{"compound": "Al₂ZnZr", "space_group": "P4/mmm, tetragonal", "method": "r2SCAN", "real dielectric function ε1(633 nm)": 10, "imaginary part of the dielectric constant at a wavelength of 633 nm": 18}
{"compound": "HfSc₂Cs₂S₆", "space_group": "C2/m, monoclinic", "method": "r²SCAN+rVV10", "ΔEf [eV atom⁻¹]": -2.01}